DFT results

1. cubic HfN in Fm-3m, tungsten atoms randomly occupying hafnium lattice sites, 12.0 defects per 100 lattice sites, i.e. 24% of the Hf sublattice: r2SCAN on PBEsol geometries estimated relative weight of Hf states in the Fermi-level PDOS 49 %, estimated relative weight of N states in the Fermi-level PDOS 15 %, estimated relative weight of W states in the Fermi-level PDOS 35 %